Calculated properties

RPBE//rev-vdW-DF2 predicts that the reaction Ti(N(CH3)2)* → Ti* + N(CH3)2* on Si-terminated C54-TiSi2(111) (remark: the saddle has no imaginary mode on a rigid slab; the surface itself rearranges) has an activation barrier relative to the adsorbed reactant of 1.44 eV.
r2SCAN-D4//PBE0-D3(BJ) predicts that the gas-phase reaction [Y(OSiMe3)3]2 → 2 Y(OSiMe3)3 (remark: not checked against measurements) has a ΔH_diss at 298 K of 305.2 kJ/mol.
PBEsol gives anatase TiO2 with 1 Sc for Ti and 1 F for O in 8 formula units (lowest arrangement found, stress-free, space group Cmm2) (remark: not checked against measurements) a calculated bandgap of 2.15 eV.
ωB97X-D3(BJ) predicts that an intermediate of the gas-phase abstraction NiCl2 + SiH3 → NiCl + SiH3Cl (doublet, with both the old and the new bonds) has a Ni-Cl internuclear distance for the bond broken in going from reactants to products of 2.22 Å, a Mayer bond order of the reaction's scissile Ni–Cl bond of 0.49, a Si–Cl distance (bond formed in the reaction) of 2.14 Å and a silicon-chlorine bond order from Mayer analysis for the bond that the reaction forms of 0.87.
PBE0-D3(BJ)//ωB97X-D3(BJ) predicts that electron-impact cracking of RuClBr3 gas to RuClBr2⁺ + Br + 2e⁻ (remark: not checked against measurements; a ground state's spin is unsure) has a thermodynamic energy threshold E_thr at 0 K of 11.18 eV.
harmonic transition-state theory on rev-vdW-DF2 gives the reaction Si2* → 2 Si* on Ni/Si-terminated NiSi(111) (remark: this method missed its lab check on barriers; an adsorbate's atoms are at most weakly bonded to each other; the barrier may be far too high, as the path may not begin at the reactant's lowest pose) a log10 k_fwd (s⁻¹) at 200 °C of 5.3, a log10 k_fwd (s⁻¹) at 300 °C of 6.6 and a log10 k_fwd (s⁻¹) at 400 °C of 7.5.
HSE06 (partly with r2SCAN force constants) + T-matrix and Boltzmann transport predicts that the point defect Sn(Si) in diamond cubic Si (neutral) (remark: the same calculation in r2SCAN missed its lab check) has a lattice thermal conductivity κ_L (300 K, 1e17 defects/cm³) of 173 W/mK, a k_L (300 K, defect conc. 1e18 cm⁻³) of 166 W/mK, a k_L (300 K, defect conc. 1e19 cm⁻³) of 139 W/mK, a phononic thermal conductivity at 300 K with 1 × 10²⁰ defects per cubic centimeter of 78.9 W/mK and a κ_ph (T = 300 K, n_def = 1 × 10²¹ cm⁻³) of 27.1 W/mK.
dielectric-dependent range-separated hybrid r2SCAN predicts that S substitutional at the Zr site of freestanding single-layer 1T-ZrS2 (remark: the defect holds the carrier little better than the perfect sheet does; one charge is never the lowest in HSE06 (negative U); such values missed their lab check) has a trap level E_t − E_v (+1/0) of 0.15 eV, a trap depth E_c − E_t (+1/0) of 2.71 eV and a (+1/0) transition level referenced to vacuum of -7.36 eV.
optB88-vdW//rev-vdW-DF2 predicts that SiBr adsorbed on Mo(321) (remark: the same calculation in rev-vdW-DF2 missed its lab check) has a formation energy referenced to gas-phase SiH4, HBr and H2 of -2.12 eV.
harmonic transition-state theory on optB88-vdW//rev-vdW-DF2 gives the reaction Al(N(CH3)2)Cl2* → Al(N(CH3)2)Cl* + Cl* on Al-terminated γ-TiAl(110) (remark: the same calculation in rev-vdW-DF2 missed its lab check on barriers) a log10 k_fwd (s⁻¹) at 200 °C of 10.1, a log10 k_fwd (s⁻¹) at 300 °C of 10.6, a log10 k_fwd (s⁻¹) at 400 °C of 10.9, a 300 °C reverse rate constant per site at unit coverages, log10(k/s⁻¹) of 11.9 and a log10 of the reactive sticking probability at 300 °C of 0.0.
PBEsol ΔSCF on r2SCAN+rVV10 geometries gives a C atom (bonded to O and 2 C) of intact adsorbed hexafluoroacetylacetone (enol) on amorphous InGaZnO4 surface with OH at an areal density of 6.9 nm⁻² (coverage 0.86 per nm²) (remark: its lab check passed, but had no case like this; one small patch, and a learned potential made the glass; the surface is metastable, as it has a lower form; at best metastable, as a reacted form is lower; a bond of the surface opens) a C 1s core-level binding energy (CLBE, from the surface's pre-adsorption vacuum level, aligned to one measured peak) of 291.50 eV.
RPBE//rev-vdW-DF2 predicts that the reaction Ta((CH3)3CN)(N(CH3)2)3* + H* → Ta((CH3)3CN)(N(CH3)2)2* + HN(CH3)2* on N-terminated ε-TaN(10-11) (remark: this method puts whole depositions too far uphill) has a Δ_rE for separately adsorbed species of -1.11 eV.